{"formula": "reaction SiH4* → SiH3* + H* on Si-terminated MnP-type RhSi(011) (axes b < a < c) precovered with 4.4 PF3 per nm²", "case": "in-plane cell area 1.58 nm²", "xc": "harmonic transition-state theory on optB88-vdW//rev-vdW-DF2", "remark": "the same calculation in rev-vdW-DF2 missed its lab check on clean surfaces' barriers; an adsorbed state may be short-lived; it may split as it lands; no saddle was found on the path", "lg(k_fwd/s⁻¹) at 200 °C": 10.5, "lg(k_fwd/s⁻¹) at 300 °C": 10.7, "lg(k_fwd/s⁻¹) at 400 °C": 10.9}
{"formula": "CH3CH(CH3)OH* → CH3CH(CH2)OH* + H* on Ru(0001) with 0.6 p-cymene molecules per nm² preadsorbed", "case": "1.59 nm² cell, cymene: p-cymene", "xc": "harmonic transition-state theory on optB88-vdW//rev-vdW-DF2", "remark": "the same calculation in rev-vdW-DF2 missed its lab check on clean surfaces' barriers; may be too fast, as any rise to the separated fragments isn't counted", "lg(k_fwd/s⁻¹) at 200 °C": 5.0, "lg(k_fwd/s⁻¹) at 300 °C": 6.3, "lg(k_fwd/s⁻¹) at 400 °C": 7.2}
{"formula": "dissociation of adsorbed SiH3Cl into adsorbed SiH3 and Cl on the Si-terminated C54-TiSi2(111) surface precovered with 3.7 N(CH3)2/nm²", "case": "in-plane cell area 1.36 nm²", "xc": "harmonic transition-state theory on RPBE//rev-vdW-DF2", "remark": "an adsorbed state may be short-lived; it may split as it lands; the layer rearranges into a higher form than its reference, and a lower one may exist; the reactant is unbound in this method, so this means little", "lg(k_fwd/s⁻¹) at 200 °C": -2.7, "lg(k_fwd/s⁻¹) at 300 °C": -0.4, "lg(k_fwd/s⁻¹) at 400 °C": 1.3}
{"formula": "reaction Ir(CH2CHCHCH2)(Cp)* → Ir(CH2CHCCH2)(Cp)* + H* on Ir(211)", "xc": "harmonic transition-state theory on rev-vdW-DF2", "remark": "this method missed its lab check on barriers; the barrier may be too low, as DFT didn't follow the whole path; DFT didn't follow the whole path", "lg(k_fwd/s⁻¹) at 200 °C": 11.7, "lg(k_fwd/s⁻¹) at 300 °C": 12.0, "lg(k_fwd/s⁻¹) at 400 °C": 12.3, "log10 of the reverse reaction rate per site in s⁻¹ at unit coverages and 300 °C": 0.2}
{"formula": "*Al(CH3)2Cl2 → *Al(CH3)Cl2 + *CH3 on the Al-terminated (100) facet of NiAl", "xc": "harmonic transition-state theory on optB88-vdW//rev-vdW-DF2", "remark": "the same calculation in rev-vdW-DF2 missed its lab check on barriers; the barrier may be too low, as DFT didn't follow the whole path", "lg(k_fwd/s⁻¹) at 200 °C": 8.2, "lg(k_fwd/s⁻¹) at 300 °C": 8.5, "lg(k_fwd/s⁻¹) at 400 °C": 8.7, "log10 of the reverse reaction rate per site in s⁻¹ at unit coverages and 300 °C": -0.1}
{"formula": "the reaction Mo(C6H6)2* → Mo(C6H6)* + C6H6* on Si-terminated hexagonal MoSi2(10-11)", "xc": "harmonic transition-state theory on optB88-vdW//rev-vdW-DF2", "remark": "the same calculation in rev-vdW-DF2 missed its lab check on barriers; DFT didn't follow the whole path", "lg(k_fwd/s⁻¹) at 200 °C": 1.8, "lg(k_fwd/s⁻¹) at 300 °C": 3.7, "lg(k_fwd/s⁻¹) at 400 °C": 5.1, "log10 of the reverse reaction rate per site in s⁻¹ at unit coverages and 300 °C": -16.0, "base-10 logarithm of the reactive sticking coefficient at 300 °C": -1.7}
{"formula": "decomposition of *SiI2CH3 to *CH3 and *SiI2 over ScSi(010) terminated by both Sc and Si (lattice constants c < a < b)", "xc": "harmonic transition-state theory on optB88-vdW//rev-vdW-DF2", "remark": "the same calculation in rev-vdW-DF2 missed its lab check on barriers; only an estimate, as no saddle converged; a reactant or product has no intact minimum; further bonds break past the saddle", "lg(k_fwd/s⁻¹) at 200 °C": 8.9, "lg(k_fwd/s⁻¹) at 300 °C": 9.6, "lg(k_fwd/s⁻¹) at 400 °C": 10.1}
{"formula": "elementary step Mo(PF3)6* → Mo(PF3)5* + PF3* on Mo(110) at an I precoverage of 3.4 nm⁻²", "case": "in-plane cell area 1.75 nm²", "xc": "harmonic transition-state theory on optB88-vdW//rev-vdW-DF2", "remark": "the same calculation in rev-vdW-DF2 missed its lab check on clean surfaces' barriers; a ligand is bound by another atom than usual; the barrier may be too high, as the path starts above the reactants' lowest state; only an estimate, as no saddle converged", "lg(k_fwd/s⁻¹) at 200 °C": -5.2, "lg(k_fwd/s⁻¹) at 300 °C": -1.8, "lg(k_fwd/s⁻¹) at 400 °C": 0.6}
{"formula": "reaction Rh(acac)(cod)* → Rh(cyclo[CCH2CH2CHCHCH2CH2CH])(acac)* + H* on Rh(211)", "case": "acac: acetylacetonate, cod: 1,5-cyclooctadiene", "xc": "harmonic transition-state theory on RPBE//rev-vdW-DF2", "lg(k_fwd/s⁻¹) at 200 °C": 11.3, "lg(k_fwd/s⁻¹) at 300 °C": 11.7, "lg(k_fwd/s⁻¹) at 400 °C": 12.0, "base-10 logarithm of the reactive sticking coefficient at 300 °C": -5.6}
{"formula": "surface reaction Ta(CH3)3(NH)Cl2(ads) + H(ads) → Ta(CH3)2(NH)Cl2(ads) + CH4(ads) on N-terminated ε-TaN(10-11)", "xc": "harmonic transition-state theory on RPBE//rev-vdW-DF2", "remark": "the path may rise further; a lower path, on which other bonds change too, may exist; only an estimate, as no saddle converged", "log10 of the forward rate constant in site⁻¹ s⁻¹ at 200 °C and unit coverages": -2.2, "log10 of the forward rate constant in site⁻¹ s⁻¹ at 300 °C and unit coverages": 0.7, "log10 of the forward rate constant in site⁻¹ s⁻¹ at 400 °C and unit coverages": 2.7, "log10 of the reverse reaction rate per site in s⁻¹ at unit coverages and 300 °C": -10.8}
{"formula": "step CH2NCCH* → CHCN* + CH2* on the θ phase of CuAl2, (101) facet, Al/Cu-terminated", "xc": "harmonic transition-state theory on RPBE//rev-vdW-DF2", "lg(k_fwd/s⁻¹) at 200 °C": 3.8, "lg(k_fwd/s⁻¹) at 300 °C": 5.5, "lg(k_fwd/s⁻¹) at 400 °C": 6.8, "log10 of the reverse reaction rate per site in s⁻¹ at unit coverages and 300 °C": -0.7, "base-10 logarithm of the reactive sticking coefficient at 300 °C": -0.1}
{"formula": "reaction HiPr-amd* → iPr-amd* + H* on Ni/Si-terminated NiSi(010) (axes b < a < c)", "case": "HiPr-amd: N,N'-diisopropylacetamidine, iPr-amd: N,N'-diisopropylacetamidinate", "xc": "harmonic transition-state theory on r2SCAN+rVV10//rev-vdW-DF2", "remark": "the same calculation in rev-vdW-DF2 missed its lab check on barriers", "lg(k_fwd/s⁻¹) at 200 °C": 3.0, "lg(k_fwd/s⁻¹) at 300 °C": 4.8, "lg(k_fwd/s⁻¹) at 400 °C": 6.0, "log10 of the reverse reaction rate per site in s⁻¹ at unit coverages and 300 °C": -0.8, "base-10 logarithm of the reactive sticking coefficient at 300 °C": 0.0}